CuFeNi3Y [P-6m2] by r2SCAN (remark: doubtful: it includes the strain energy of another functional's geometry) => formation energy from the elements -0.2 eV atom⁻¹